YPdScSe₃ (No. 63)
functional: HSE06
calculated band gap: 0.84 eV

Mg₄PdIn₃ (No. 123)
functional: r2SCAN
colour CIELAB (L*): 92
colour CIELAB (a*): -1
colour CIELAB (b*): 3
colour CIELAB (C*): 3